At the DFT-r2SCAN level, AgCrHfS4 (Cm) shows a vibrational free energy (50 K) of 36 meV/atom, a vibrational free energy (100 K) of 32 meV/atom, a vibrational free energy (200 K) of 14 meV/atom, a vibrational free energy (298 K) of -15 meV/atom, a vibrational free energy (600 K) of -144 meV/atom and a vibrational free energy (1000 K) of -374 meV/atom.

According to DFT-r2SCAN, GeO8Ti3 (C222) has a mean phonon frequency (Ti) of 316 cm-1, a mean phonon frequency (Ge) of 264 cm-1 and a mean phonon frequency (O) of 456 cm-1.

At the DFT-r2SCAN level, GeRh2SiY (I4mm) shows a phonon-limited resistivity at 300 K of 23.0 μΩ cm.

At the r²SCAN+rVV10 level, As4Ba3In2 (C2/m) shows a rms displacement along one axis at 298 K (Ba) of 0.129 Å, a rms displacement along one axis at 298 K (In) of 0.118 Å and a rms displacement along one axis at 298 K (As) of 0.119 Å.

At the DFT-PBEsol level, Nd2Ni7P4 (Pmn21) shows a plasma energy of 2.0 eV, a root mean square Fermi speed of 0.18 ×10⁶ m/s, a states of both spins at Fermi level of 0.60 per eV per atom, an electron phonon coupling lambda of 0.32, a transport electron phonon coupling of 0.32 and a phonon energy below which half of the transport coupling lies of 19 meV.

According to r²SCAN+U, GaNiO4Sc (Imma) (at 300 kelvin) has a lattice thermal conductivity within one 100 nm grain (a) of 11 W/(m K), a lattice thermal conductivity within one 100 nm grain (b) of 14 W/(m K) and a lattice thermal conductivity within one 100 nm grain (c) of 10 W/(m K).

According to r²SCAN + SOC, free carriers (electrons) in AsRhSe (P213) (remark: The undoped crystal's own electrons and holes change the coefficient by 10 μV/K or more up to 10¹⁹ per cm³ at 900 K, and the second set's often at heavier doping and lower temperature too. Those values hang on the gap, and on giving electrons and holes the same relaxation time. r2SCAN usually makes a gap too narrow. HSE06 gives these bands a gap of 1.47 eV) has a highest power factor over relaxation time (300 K) of 31 ×10¹⁰ W/(m K² s), a highest power factor over relaxation time (600 K) of 80 ×10¹⁰ W/(m K² s) and a highest power factor over relaxation time (900 K) of 120 ×10¹⁰ W/(m K² s).

According to DFT-r2SCAN, Au2O8Sr5 (I4/mmm) (at 600 kelvin) has a lattice thermal conductivity of 2.5 W/(m K), an isotopically pure lattice thermal conductivity of 2.5 W/(m K), a lattice thermal conductivity in 100 nm grains of 2.1 W/(m K), a lattice thermal diffusivity of 0.94 mm²/s, an isochoric heat capacity of 2.63 MJ/(m³ K) and a heat capacity weighted anharmonic linewidth percent of frequency of 5.6.

According to HSE06 + SOC, stibnite Sb2S3 (Pnma) has a undoped Seebeck coefficient (900 K) of -510 μV/K.

According to DFT-r2SCAN, pyrite-type CuSe2 has a superconducting temperature at other mu star (0.10) of 3.0 K and a superconducting temperature at other mu star (0.16) of 1.3 K.

At the DFT-r2SCAN level, HLiNd2O3 (Immm) (at 300 kelvin) shows a cubic forces at classical thermal displacements percent of harmonic of 14, a four phonon percent of heat carrying phonons scattering of 20 and a tunnelling percent of conductivity of 7.

At the r²SCAN+rVV10 level, Cd2SSe (I-42d) shows a rms displacement along one axis at 298 K (Cd) of 0.142 Å, a rms displacement along one axis at 298 K (Se) of 0.126 Å and a rms displacement along one axis at 298 K (S) of 0.124 Å.